Calculations on Pb4Fe3O8F (P4/mmm) (at 3 GPa) with PBEsol+DMFT yield a largest lasting moment of a d shell in the paramagnet of 4.665 μB and a largest instantaneous moment of a d shell of 4.696 μB.
Calculations on rhombohedral PtNi2Te3Se3 (R3, no. 146) with PBEsol+DMFT yield a largest lasting moment of a d shell in the paramagnet of 0.088 μB, a largest instantaneous moment of a d shell of 1.044 μB and a mass enhancement of the quasiparticles of 1.131.
Calculations on tetragonal Fe5Co2Pd (I-4m2, no. 119) (+1.5% (001) biaxial strain, out-of-plane dimension fixed) with PBEsol+DMFT yield a largest lasting moment of a d shell in the paramagnet of 2.389 μB and a largest instantaneous moment of a d shell of 2.675 μB.
Calculations on BaCuO2 (Cmmm) (+0.8% uniaxial strain along [010]) with PBEsol+DMFT yield a largest lasting moment of a d shell in the paramagnet of 0.791 μB and a largest instantaneous moment of a d shell of 0.920 μB.
Calculations on hexagonal Mo4AuGeC2 (P-6m2, no. 187) (-2.4% uniaxial strain parallel to [11-20]) with PBEsol+DMFT yield a largest lasting moment of a d shell in the paramagnet of 0.134 μB, a largest instantaneous moment of a d shell of 1.757 μB and a mass enhancement of the quasiparticles of 1.102.
Calculations on Ni3C (R-3c) with PBEsol+DMFT yield a largest lasting moment of a d shell in the paramagnet of 0.055 μB, a largest instantaneous moment of a d shell of 1.051 μB and a mass enhancement of the quasiparticles of 1.354.
With PBEsol+DMFT, we obtain for Ba2CoO2Cl2 (I4/mmm) a largest lasting moment of a d shell in the paramagnet of 2.880 μB and a largest instantaneous moment of a d shell of 2.906 μB.
With PBEsol+DMFT, we obtain for hexagonal MnFeGe (+1% uniaxial strain parallel to [1-100]) a largest lasting moment of a d shell in the paramagnet of 3.095 μB and a largest instantaneous moment of a d shell of 3.349 μB.